Computed values

Formula  Space group  Case  Functional  Remark  Result
(011)-oriented VRb3TeSe3 surface  Pnma  slab: large  the study of adsorption in HSE06+D4 (starting from r2SCAN+rVV10's structures)  -  H* adsorption energy ΔE_ads (hybrid DFT, HSE06+D4) -0.02 eV
(20-21)-oriented Ga4Pd6La surface  P-6m2  -  the study of adsorption in HSE06+D4 (starting from r2SCAN's structures)  -  H* adsorption energy ΔE_ads (hybrid DFT, HSE06+D4) -0.69 eV; energy of adsorption of CO from the D4-corrected HSE06 hybrid functional -1.64 eV; E_ads(H) − E_ads(CO) (HSE06+D4) 0.95 eV
Zr3TaC4  C2/m  (31-1) surface  the study of adsorption in HSE06+D4 (starting from r2SCAN's structures)  -  H* adsorption energy ΔE_ads (hybrid DFT, HSE06+D4) -0.43 eV
(10-10)-oriented wurtzite silicon carbide surface  -  -  the study of adsorption in HSE06+D4 (starting from r2SCAN's structures)  -  H* adsorption energy ΔE_ads (hybrid DFT, HSE06+D4) -1.01 eV
(0001)-oriented Zr4AlS8 surface  R-3m  -  the study of adsorption in HSE06+D4 (starting from r2SCAN's structures)  -  H* adsorption energy ΔE_ads (hybrid DFT, HSE06+D4) -0.81 eV
(010)-oriented RhSc3S6 surface  C2/c  -  the study of adsorption in HSE06+D4 (starting from r2SCAN+rVV10's structures)  -  H* adsorption energy ΔE_ads (hybrid DFT, HSE06+D4) 1.03 eV
SeO2  P42/mbc  (201) surface, slab: large  the study of adsorption in HSE06+D4 (starting from r2SCAN+rVV10's structures)  -  H* adsorption energy ΔE_ads (hybrid DFT, HSE06+D4) -0.61 eV
(11-20)-oriented ReRbF6 surface  R-3  -  the study of adsorption in HSE06+D4 (starting from r2SCAN's structures)  -  H* adsorption energy ΔE_ads (hybrid DFT, HSE06+D4) -0.56 eV
(001)-oriented Ti4MgC2N3 surface  Immm  -  the study of adsorption in HSE06+D4 (starting from r2SCAN's structures)  -  H* adsorption energy ΔE_ads (hybrid DFT, HSE06+D4) -0.32 eV; Cl* adsorption energy ΔE_ads (hybrid DFT, HSE06+D4) -1.13 eV; hydrogen adsorption energy minus chlorine adsorption energy using HSE06 with the D4 dispersion correction 0.80 eV
(100)-oriented Zn4Pd2Ca surface  P4_2/mnm  -  the study of adsorption in HSE06+D4 (starting from r2SCAN's structures)  -  H* adsorption energy ΔE_ads (hybrid DFT, HSE06+D4) -0.31 eV; energy of adsorption of CO from the D4-corrected HSE06 hybrid functional -0.95 eV; E_ads(H) − E_ads(CO) (HSE06+D4) 0.65 eV
(001)-oriented ZrSiSb surface  P4/nmm  -  the study of adsorption in HSE06+D4 (starting from r2SCAN's structures)  -  H* adsorption energy ΔE_ads (hybrid DFT, HSE06+D4) -0.26 eV
(001)-oriented Al4Rh2V surface  I4/mmm  -  the study of adsorption in HSE06+D4 (starting from r2SCAN's structures)  -  H* adsorption energy ΔE_ads (hybrid DFT, HSE06+D4) -0.76 eV; energy of adsorption of CO from the D4-corrected HSE06 hybrid functional -1.84 eV; E_ads(H) − E_ads(CO) (HSE06+D4) 1.09 eV
MnSiN2  Pna21  (100) surface, slab: large  the study of adsorption in HSE06+D4 (starting from r2SCAN's structures)  -  H* adsorption energy ΔE_ads (hybrid DFT, HSE06+D4) -0.68 eV
Ni3SiTe5  P31m  (0001) surface  the study of adsorption in HSE06+D4 (starting from r2SCAN's structures)  -  H* adsorption energy ΔE_ads (hybrid DFT, HSE06+D4) -0.52 eV; S* adsorption energy ΔE_ads (hybrid DFT, HSE06+D4) -0.61 eV; hydrogen adsorption energy minus sulfur adsorption energy using HSE06 with the D4 dispersion correction 0.09 eV
(100)-oriented Mn5O8 surface  C2/m  slab: large  the study of adsorption in HSE06+D4 (starting from r2SCAN's structures)  -  H* adsorption energy ΔE_ads (hybrid DFT, HSE06+D4) 0.00 eV
(10-10)-oriented AlHf2N MAX phase surface  -  -  the study of adsorption in HSE06+D4 (starting from r2SCAN's structures)  -  H* adsorption energy ΔE_ads (hybrid DFT, HSE06+D4) -0.89 eV; N* adsorption energy ΔE_ads (hybrid DFT, HSE06+D4) -2.14 eV; hydrogen adsorption energy minus nitrogen adsorption energy using HSE06 with the D4 dispersion correction 1.26 eV
(01-18)-oriented AlSc3N4 surface  R-3m  slab: large  the study of adsorption in HSE06+D4 (starting from r2SCAN's structures)  at this coverage  H* adsorption energy ΔE_ads (hybrid DFT, HSE06+D4) -0.01 eV
(001)-oriented CuNiH surface  P4/mmm  -  the study of adsorption in HSE06+D4 (starting from r2SCAN's structures)  -  H* adsorption energy ΔE_ads (hybrid DFT, HSE06+D4) -0.41 eV
(010)-oriented ZnCu3LiSi2S7 surface  Cc  slab: large  the study of adsorption in HSE06+D4 (starting from r2SCAN's structures)  at this coverage  H* adsorption energy ΔE_ads (hybrid DFT, HSE06+D4) -0.04 eV
(001)-oriented NiCuTe surface  P4/nmm  -  the study of adsorption in HSE06+D4 (starting from r2SCAN's structures)  -  H* adsorption energy ΔE_ads (hybrid DFT, HSE06+D4) 0.74 eV; energy of adsorption of CO from the D4-corrected HSE06 hybrid functional -0.88 eV; E_ads(H) − E_ads(CO) (HSE06+D4) 1.62 eV
(010)-oriented Bi4Se3S3 surface  Pmc2_1  -  the study of adsorption in HSE06+D4 (starting from r2SCAN+rVV10's structures)  at this coverage  H* adsorption energy ΔE_ads (hybrid DFT, HSE06+D4) 0.64 eV
(100)-oriented IrSc3S6 surface  Fdd2  slab: large  the study of adsorption in HSE06+D4 (starting from r2SCAN+rVV10's structures)  -  H* adsorption energy ΔE_ads (hybrid DFT, HSE06+D4) 0.01 eV
(101)-oriented Ni2WC8N8 surface  I4/mcm  -  the study of adsorption in HSE06+D4 (starting from r2SCAN's structures)  -  H* adsorption energy ΔE_ads (hybrid DFT, HSE06+D4) -1.45 eV
(111)-oriented L12 InZr3 surface  -  -  the study of adsorption in HSE06+D4 (starting from r2SCAN's structures)  -  H* adsorption energy ΔE_ads (hybrid DFT, HSE06+D4) -1.44 eV
(100)-oriented BiErS3 surface  Pnma  slab: large  the study of adsorption in HSE06+D4 (starting from r2SCAN+rVV10's structures)  -  H* adsorption energy ΔE_ads (hybrid DFT, HSE06+D4) 0.15 eV
(001)-oriented Sn5PbPd3 surface  P4/nmm  -  the study of adsorption in HSE06+D4 (starting from r2SCAN's structures)  -  H* adsorption energy ΔE_ads (hybrid DFT, HSE06+D4) 0.24 eV; energy of adsorption of CO from the D4-corrected HSE06 hybrid functional -0.98 eV; E_ads(H) − E_ads(CO) (HSE06+D4) 1.22 eV
copper tantalum nitride (CuTaN2)  Pna2_1  (100) surface plane, slab: large  the study of adsorption in HSE06+D4 (starting from r2SCAN's structures)  -  H* adsorption energy ΔE_ads (hybrid DFT, HSE06+D4) -0.64 eV
(010)-oriented TiMnN2 surface  Pna2_1  slab: large  the study of adsorption in HSE06+D4 (starting from r2SCAN's structures)  -  H* adsorption energy ΔE_ads (hybrid DFT, HSE06+D4) -0.79 eV
(110)-oriented zinc-blende beryllium telluride surface  -  slab: large  the study of adsorption in HSE06+D4 (starting from r2SCAN's structures)  at this coverage  H* adsorption energy ΔE_ads (hybrid DFT, HSE06+D4) 1.47 eV
ZnO  F-43m  (110) surface, slab: large  the study of adsorption in HSE06+D4 (starting from r2SCAN's structures)  at this coverage  H* adsorption energy ΔE_ads (hybrid DFT, HSE06+D4) 0.45 eV
ZrP  Fm-3m  (100) surface  the study of adsorption in HSE06+D4 (starting from r2SCAN's structures)  -  H* adsorption energy ΔE_ads (hybrid DFT, HSE06+D4) 0.36 eV; energy of adsorption of CO from the D4-corrected HSE06 hybrid functional -0.90 eV; E_ads(H) − E_ads(CO) (HSE06+D4) 1.26 eV
(011)-oriented VK2SbSe2S3 surface  P2_1/m  -  the study of adsorption in HSE06+D4 (starting from r2SCAN+rVV10's structures)  -  H* adsorption energy ΔE_ads (hybrid DFT, HSE06+D4) -0.22 eV